## Cs<sub>2</sub>PaF<sub>7</sub> in C2/c, #15
r²SCAN results
hole effective mass at 19° from the normal to the ab plane: 3.1 m_0
hole effective mass at 19° from the a axis: 11 m_0
b-axis hole mass m<sub>h</sub>,b: 13 m_0

## Zr<sub>3</sub>Au<sub>4</sub>Sn<sub>4</sub> in I-42m, #121
r²SCAN results
effective hole mass parallel to the ab plane: 0.36 m_0

## strontium hexaaluminate in P6<sub>3</sub>mc, #186
r²SCAN results
effective hole mass parallel to the ab plane: 1.2 m_0

## RbAgS<sub>3</sub> in C2/c, #15
r2SCAN+rVV10 results
hole effective mass at 19° from the normal to the bc plane: 0.85 m_0
hole effective mass at 19° from the c axis: 3.4 m_0
b-axis hole mass m<sub>h</sub>,b: 24 m_0

## ZnFe<sub>2</sub>V<sub>3</sub>O<sub>11</sub> in P-1, #2
r2SCAN+U results
effective mass of holes in the [110] direction: 7.7 m_0

## LaZnGeBr in R-3m
r2SCAN+rVV10 results
effective hole mass parallel to the ab plane: 1.1 m_0
m<sub>h</sub>* (∥ c): 22 m_0

## C14H13CoNO7 in P-1
r2SCAN+rVV10 results
hole effective mass at 3° from the a axis: 35 m_0

## GdY<sub>3</sub>Fe<sub>4</sub>O<sub>12</sub> in Pm, #6
r2SCAN+U results
hole effective mass at 3° from the c axis: 2.3 m_0
hole effective mass at 3° from the normal to the bc plane: 2.6 m_0
b-axis hole mass m<sub>h</sub>,b: 3.0 m_0

## UH2I2Cl2 in C2/m, no. 12
r2SCAN+rVV10 results
b-axis hole mass m<sub>h</sub>,b: 1.3 m_0
m<sub>h</sub>* along a: 17 m_0

## Cs<sub>2</sub>LiYBi<sub>2</sub> in Ibam, #72
r2SCAN+rVV10 results
m<sub>h</sub>* along a: 0.50 m_0
m<sub>h</sub>* (∥ c): 0.69 m_0
b-axis hole mass m<sub>h</sub>,b: 9.5 m_0

## BaV<sub>3</sub>(BO<sub>3</sub>)<sub>4</sub> in P1, #1
r2SCAN+U results
hole effective mass along a direction 10° from [10−1]: 6.9 m_0
effective mass of holes at 7° to the ac-plane normal: 16 m_0
hole effective mass along a direction 13° from [101]: 27 m_0

## neodymium tantalate in P2/c, #13
r²SCAN results
hole effective mass along a direction 3° from [10−1]: 1.2 m_0
b-axis hole mass m<sub>h</sub>,b: 3.0 m_0
effective mass of holes in the [101] direction: 3.7 m_0

## C26H28Cl2CuN4O8 in P-1
r2SCAN+rVV10 results
b-axis hole mass m<sub>h</sub>,b: 3.5 m_0

## C<sub>13</sub>H<sub>12</sub>ClN<sub>3</sub>O<sub>3</sub> in Cc, #9
r2SCAN+rVV10 results
b-axis hole mass m<sub>h</sub>,b: 1.3 m_0

## LuAl<sub>3</sub>C<sub>3</sub> in P6<sub>3</sub>/mmc, #194
r²SCAN results
effective hole mass parallel to the ab plane: 1.0 m_0
m<sub>h</sub>* (∥ c): 0.16 m_0

## yttrium indium oxide in P6<sub>3</sub>/mmc, #194
r²SCAN results
effective hole mass parallel to the ab plane: 3.0 m_0
m<sub>h</sub>* (∥ c): 2.0 m_0